Calculated properties

YCu₄Al₈ in I4/mmm, -1.5% biaxial strain in the (001) plane by PBEsol -> lattice constant a 8.600 Å, lattice constant c 5.138 Å, density 4.886 g/cm³, mean distance to the nearest neighbour 2.591 Å, shortest distance from Y to its first shell of neighbours 2.980 Å, longest distance from Y to its first shell of neighbours 3.301 Å; vs observed: unstrained YCu4Al8 (Mn12Th type, I4/mmm): a = 8.748, c = 5.146 Å
CuZnInSb₂ in Pmmm, at 6 GPa by PBE -> lattice constant a 3.045 Å, lattice constant b 3.811 Å, lattice constant c 9.315 Å, density 7.485 g/cm³, mean distance to the nearest neighbour 2.692 Å, shortest distance from In to its first shell of neighbours 3.004 Å
SnSi2Ge3 in P3m1, +2% uniaxial strain along [0001] by PBEsol -> lattice constant a 4.039 Å, lattice constant c 10.17 Å, density 4.540 g/cm³, mean distance to the nearest neighbour 2.456 Å, shortest distance from Sn to its first shell of neighbours 2.564 Å, longest distance from Sn to its first shell of neighbours 2.672 Å
Li₃Fe₄ZnO₈ in P1̄ by PBE+U -> lattice constant a 5.965 Å, lattice constant b 5.974 Å, lattice constant c 5.996 Å
ScAlO3 in C2/m, +3% biaxial strain in the (001) plane by PBEsol -> lattice constant a 12.97 Å, lattice constant b 3.210 Å, lattice constant c 5.756 Å, density 3.403 g/cm³, mean distance to the nearest neighbour 1.842 Å, shortest distance from Sc to its first shell of neighbours 2.044 Å; vs observed: unstrained ScAlO3 (perovskite, Pnma): density = 4.28 g/cm³
SnCdO₂ in P4mm, at 4 GPa by PBE+D3(BJ) -> lattice constant a 3.887 Å, lattice constant c 4.041 Å, density 7.156 g/cm³, mean distance to the nearest neighbour 2.187 Å
MgZnW₂O₈ in P2, -2.4% uniaxial strain along [001] by PBEsol -> lattice constant a 4.722 Å, lattice constant b 5.742 Å, lattice constant c 4.812 Å, density 7.451 g/cm³, mean distance to the nearest neighbour 1.875 Å, shortest distance from Zn to its first shell of neighbours 2.018 Å
Sc₂AlInN₄ in Imma by PBEsol -> lattice constant a 6.300 Å, lattice constant b 8.807 Å, lattice constant c 6.274 Å, density 5.491 g/cm³, mean distance to the nearest neighbour 2.167 Å, shortest distance from N to its first shell of neighbours 2.126 Å
HgPbF₆ in P4/mmm by PBE+D3(BJ) -> lattice constant a 4.360 Å, lattice constant c 9.037 Å, density 5.043 g/cm³, mean distance to the nearest neighbour 2.139 Å
BeS₂ in Cccm by PBEsol -> lattice constant a 5.390 Å, lattice constant b 7.484 Å, lattice constant c 6.135 Å, density 1.963 g/cm³, mean distance to the nearest neighbour 2.082 Å, shortest distance from S to its first shell of neighbours 2.082 Å
ScTaZnAs in Pmmn by r2SCAN -> lattice constant a 3.586 Å, lattice constant b 5.304 Å, lattice constant c 7.848 Å, density 8.147 g/cm³, mean distance to the nearest neighbour 2.607 Å
Zn₂InN in Cmcm by PBE -> lattice constant a 3.264 Å, lattice constant b 22.46 Å, lattice constant c 3.707 Å, density 6.343 g/cm³, mean distance to the nearest neighbour 2.274 Å
AlBN2 in P3m1 by PBE -> lattice constant a 2.860 Å, lattice constant c 9.395 Å, density 3.284 g/cm³, mean distance to the nearest neighbour 1.665 Å
copper(I) chromite in C2/m, +2.4% uniaxial strain along [001] by PBEsol -> lattice constant a 4.900 Å, lattice constant b 2.937 Å, lattice constant c 6.098 Å, density 5.832 g/cm³, mean distance to the nearest neighbour 1.887 Å, shortest distance from O to its first shell of neighbours 1.859 Å
calcium difluoride in Fm3̄m by PBEsol -> lattice constant a 5.421 Å, density 3.256 g/cm³, mean distance to the nearest neighbour 2.347 Å, shortest distance from Ca to another atom 2.347 Å; vs observed: a = 5.45 Å, density = 3.2 g/cm³ (fluorite)
Ti₂CSi in R3̄m, -1.6% biaxial strain in the (0001) plane by PBEsol -> lattice constant a 2.978 Å, lattice constant c 19.53 Å, density 4.512 g/cm³, mean distance to the nearest neighbour 2.238 Å, shortest distance from Si to its first shell of neighbours 2.694 Å, longest distance from Si to its first shell of neighbours 2.978 Å
monocalcium ferrite in Cmcm, +1% uniaxial strain along [001] by PBEsol -> lattice constant a 3.048 Å, lattice constant b 9.562 Å, lattice constant c 9.830 Å, density 5.002 g/cm³, mean distance to the nearest neighbour 1.993 Å, shortest distance from O to its first shell of neighbours 1.896 Å; vs observed: unstrained CaFe2O4 (Pnma): density = 4.68 g/cm³
rutile NbO2 in P42/mnm, at 8 GPa by r2SCAN -> lattice constant a 4.901 Å, lattice constant c 2.855 Å, density 6.048 g/cm³, mean distance to the nearest neighbour 1.981 Å, shortest distance from Nb to its first shell of neighbours 1.981 Å, longest distance from Nb to its first shell of neighbours 2.060 Å; vs observed: NbO2 (rutile type, P42/mnm) at ambient pressure: density = 5.9 g/cm³; NbO2 (rutile, P42/mnm) at ambient pressure: a = 4.84 Å
Al4PAs2Sb in R3m, +1% uniaxial strain along [0001] by PBEsol -> lattice constant a 4.053 Å, lattice constant c 40.32 Å, density 3.564 g/cm³, mean distance to the nearest neighbour 2.462 Å, shortest distance from Sb to its first shell of neighbours 2.581 Å, longest distance from Sb to its first shell of neighbours 2.667 Å
NbW₂S₆, 2D sheet by LDA -> lattice constant a 3.187 Å, lattice constant b 16.58 Å, mean distance to the nearest neighbour 2.387 Å, height between the outermost atoms 3.109 Å, shortest distance from Nb to its first shell of neighbours 2.418 Å, longest distance from Nb to its first shell of neighbours 2.447 Å
Ga₂AsSb in P4̄m2, at 0.5 GPa by PBEsol -> lattice constant a 4.172 Å, lattice constant c 11.72 Å, density 5.473 g/cm³, mean distance to the nearest neighbour 2.535 Å, shortest distance from Ga to its first shell of neighbours 2.492 Å, longest distance from Ga to its first shell of neighbours 2.608 Å
hexagonal yttrium(III) oxide in P3̄m1, +3% biaxial strain in the (11-20) plane by PBEsol -> lattice constant a 3.695 Å, lattice constant c 5.956 Å, density 5.483 g/cm³, mean distance to the nearest neighbour 2.262 Å, shortest distance from Y to its first shell of neighbours 2.193 Å, longest distance from Y to its first shell of neighbours 2.667 Å; vs observed: unstrained Y2O3 (Ia-3): density = 5.01 g/cm³ (theoretical density)
Li₂Zn₃Te₄ in P4̄3m, +0.8% biaxial strain in the (111) plane by PBEsol -> lattice constant a 6.183 Å, density 5.062 g/cm³, mean distance to the nearest neighbour 2.670 Å, shortest distance from Te to its first shell of neighbours 2.664 Å, longest distance from Te to its first shell of neighbours 2.689 Å, strain normal to the (111) plane -0.559 %
iron monoantimonide in Cmcm, -0.8% biaxial strain in the (001) plane by PBEsol -> lattice constant a 3.934 Å, lattice constant b 6.757 Å, lattice constant c 5.008 Å, density 8.863 g/cm³, mean distance to the nearest neighbour 2.544 Å, shortest distance from Fe to its first shell of neighbours 2.504 Å; vs observed: unstrained FeSb (hexagonal, P63/mmc): density = 8.05 g/cm³ (X-ray diffraction)
CdSn₃O₄ in P4mm by PBE+D3(BJ) -> lattice constant a 3.916 Å, lattice constant c 9.197 Å, density 6.271 g/cm³, mean distance to the nearest neighbour 2.230 Å
CsRbPb₂Sn₂O₇ in P3 by PBEsol -> lattice constant a 6.171 Å, lattice constant c 8.696 Å, density 5.686 g/cm³, mean distance to the nearest neighbour 2.159 Å, shortest distance from Sn to its first shell of neighbours 1.952 Å, longest distance from Sn to its first shell of neighbours 1.965 Å
MgCdZn₂O₄ in P3m1, -1% uniaxial strain along [11-20] by PBE -> lattice constant a 3.364 Å, lattice constant c 11.00 Å, density 5.143 g/cm³, mean distance to the nearest neighbour 2.015 Å, shortest distance from Zn to its first shell of neighbours 1.988 Å, longest distance from Zn to its first shell of neighbours 2.033 Å
W₂MoGeSi₅ in Cm by r2SCAN -> lattice constant a 12.06 Å, lattice constant b 4.569 Å, lattice constant c 4.549 Å, density 9.122 g/cm³, mean distance to the nearest neighbour 2.589 Å, β of the conventional cell 100.6 °
Ga₂Al₅As₅Sb₂ in R3m by PBEsol -> lattice constant a 4.102 Å, lattice constant c 70.33 Å, density 4.338 g/cm³, mean distance to the nearest neighbour 2.486 Å
HfZrNbN3 in Imm2, -2% uniaxial strain along [100] by PBEsol -> lattice constant a 3.102 Å, lattice constant b 4.463 Å, lattice constant c 9.637 Å, density 10.07 g/cm³, mean distance to the nearest neighbour 2.208 Å, shortest distance from Hf to its first shell of neighbours 2.172 Å
Ca4Ni2O7 in Cmce by PBE+U -> lattice constant a 12.12 Å, lattice constant b 5.305 Å, lattice constant c 10.02 Å
SnSi₃C₄ in P4̄3m, -1% uniaxial strain along [111] by PBEsol -> lattice constant a 4.512 Å, density 4.538 g/cm³, mean distance to the nearest neighbour 1.928 Å, shortest distance from Sn to its first shell of neighbours 2.094 Å, longest distance from Sn to its first shell of neighbours 2.101 Å, mean transverse strain 0.138 %